Calculated properties

PBEsol gives hexagonal Ru5 Ta1 in P-62m a basal-plane ρe-ph at 300 K of 32.42 uOhm cm, a c-axis ρe-ph at 300 K of 23.24 uOhm cm, an electron-phonon interaction constant lambda of 0.663 and an electronic mean free path at T = 300 K of 2.997 nm.
r2SCAN gives tetragonal Ag1 Au1 Sc1 Y1 in P4mm (remark: doubtful) a basal-plane ρe-ph at 300 K of 25.64 uOhm cm.
r2SCAN gives hexagonal As2 Pt1 Ti6 in P-62m a basal-plane ρe-ph at 300 K of 103.8 uOhm cm, a c-axis ρe-ph at 300 K of 26.00 uOhm cm, an electron-phonon interaction constant lambda of 0.423 and an electronic mean free path at T = 300 K of 3.241 nm.
r2SCAN gives tetragonal Hf1 Si1 Ti1 in I4/mmm a basal-plane ρe-ph at 300 K of 33.05 uOhm cm, a c-axis ρe-ph at 300 K of 36.29 uOhm cm, an electron-phonon interaction constant lambda of 0.512 and an electronic mean free path at T = 300 K of 3.647 nm.
r2SCAN predicts that YNi2Ge2 in I4/mmm has a basal-plane ρe-ph at 300 K of 29.60 uOhm cm, a c-axis ρe-ph at 300 K of 15.42 uOhm cm, an electron-phonon interaction constant lambda of 0.449 and an electronic mean free path at T = 300 K of 5.954 nm.
r2SCAN predicts that Ca2Mg3Ag in R-3m has a basal-plane ρe-ph at 300 K of 8.676 uOhm cm, a c-axis ρe-ph at 300 K of 8.884 uOhm cm, an electron-phonon interaction constant lambda of 0.231 and an electronic mean free path at T = 300 K of 16.06 nm.
r2SCAN predicts that rhombohedral N1 Si1 Ti2 in R3m has a basal-plane ρe-ph at 300 K of 8.392 uOhm cm, a c-axis ρe-ph at 300 K of 60.91 uOhm cm, an electron-phonon interaction constant lambda of 0.246 and an electronic mean free path at T = 300 K of 12.32 nm.
r2SCAN gives tetragonal Au6 In1 in P4/mmm a basal-plane ρe-ph at 300 K of 14.43 uOhm cm, a c-axis ρe-ph at 300 K of 14.45 uOhm cm, an electron-phonon interaction constant lambda of 0.503 and an electronic mean free path at T = 300 K of 9.581 nm.
r2SCAN predicts that trigonal C3 Nb3 Ta1 W2 in P3m1 has a basal-plane ρe-ph at 300 K of 22.49 uOhm cm, a c-axis ρe-ph at 300 K of 21.12 uOhm cm, an electron-phonon interaction constant lambda of 0.373 and an electronic mean free path at T = 300 K of 7.332 nm.
r2SCAN gives TaRuCu in I4mm a basal-plane ρe-ph at 300 K of 25.27 uOhm cm, a c-axis ρe-ph at 300 K of 22.26 uOhm cm, an electron-phonon interaction constant lambda of 0.110 and an electronic mean free path at T = 300 K of 30.88 nm.
r2SCAN gives hexagonal C1 Nb1 Ru1 W1 in P-6m2 a basal-plane ρe-ph at 300 K of 36.05 uOhm cm, a c-axis ρe-ph at 300 K of 63.86 uOhm cm, an electron-phonon interaction constant lambda of 0.889 and an electronic mean free path at T = 300 K of 2.590 nm.
PBEsol gives tetragonal Al3 Ba1 Si1 in I4mm (using the BaGa3Si cell parameters) a basal-plane ρe-ph at 300 K of 13.38 uOhm cm, a c-axis ρe-ph at 300 K of 49.02 uOhm cm, an electron-phonon interaction constant lambda of 0.294 and an electronic mean free path at T = 300 K of 11.67 nm.